When WMoGeSi₃ in Amm2 is calculated with PET-MAD-S 1.6 (machine-learned potential), the softest optical mode frequency at q = 0 (negative if unstable) is 183.3 cm⁻¹.
We ran MACE-MPA-0 (machine-learned potential) on RuCoSi2 in P4/mmm and found that its softest optical mode frequency at q = 0 (negative if unstable) is 121.2 cm⁻¹.
We ran PBEsol on SnSi2Ge3 in Cm and found that its softest optical mode frequency at q = 0 (negative if unstable) is 60.81 cm⁻¹.
We ran PET-OMat-S (machine-learned potential) on FePd₂Ni₄ in C2/m and found that its softest optical mode frequency at q = 0 (negative if unstable) is 107.2 cm⁻¹.
We ran MACE-MPA-0 (machine-learned potential) on GaAlNP in R3m and found that its softest optical mode frequency at q = 0 (negative if unstable) is 109.8 cm⁻¹.
We ran MACE-MPA-0 (machine-learned potential) on HfWCo in Fmmm and found that its softest optical mode frequency at q = 0 (negative if unstable) is 43.69 cm⁻¹.
We ran PBEsol on CaPbTe₂ in R3̄m and found that its softest optical mode frequency at q = 0 (negative if unstable) is 60.79 cm⁻¹.
When Cd2Zn2Se3Te in Cm is calculated with PET-OMAD-S (machine-learned potential), the softest optical mode frequency at q = 0 (negative if unstable) is 28.02 cm⁻¹.
We ran PBEsol on InScO₃ in R3c and found that its softest optical mode frequency at q = 0 (negative if unstable) is 139.3 cm⁻¹.
We ran MACE-MPA-0 (machine-learned potential) on InAl₂P₂As in P3m1 and found that its softest optical mode frequency at q = 0 (negative if unstable) is 55.82 cm⁻¹.
When TiNbAlC in P63mc is calculated with PET-MAD-S 1.6 (machine-learned potential), the softest optical mode frequency at q = 0 (negative if unstable) is 91.90 cm⁻¹.
We ran MACE-MPA-0 (machine-learned potential) on CoVP₂ in P6₃/mmc and found that its softest optical mode frequency at q = 0 (negative if unstable) is 132.1 cm⁻¹.